Simulation summary

intermetallic Nd<sub>2</sub>Pd<sub>2</sub>Pb (space group P4/mbm, No. 127) / r²SCAN / shear modulus 30 GPa / Young's modulus 81 GPa
sodium strontium iridium boride (NaSr<sub>2</sub>Ir<sub>6</sub>B<sub>6</sub>) (space group Fddd, No. 70) / r²SCAN / shear modulus 69 GPa / Young's modulus 184 GPa
AlY<sub>2</sub>CaO<sub>5</sub>Cl (space group P4/nmm, No. 129) / r²SCAN+rVV10 / shear modulus 62 GPa / Young's modulus 150 GPa
Cu3O4 (space group P-1) / r²SCAN / shear modulus 20 GPa / Young's modulus 54 GPa